Simulation summary

compound, symmetry, case, method, remark, cadmium-111 principal hyperfine constant smallest in magnitude [MHz], ¹¹¹Cd principal hyperfine coupling of intermediate magnitude [MHz], largest-magnitude principal value of the ¹¹¹Cd hyperfine tensor [MHz]
bixbyite In2O3, Ia-3, "Cd on In's site, charge 0, spin 1/2, on the In site with 6 O at a mean 2.19 Å, about C2 symmetry, nucleus: Cd with 6 O at 2.14 to 2.35 Å, part of the defect, 2.14 Å from the atom with the most spin", HSE06 hybrid DFT, the isotropic part lacks core polarization, 588, 592, 743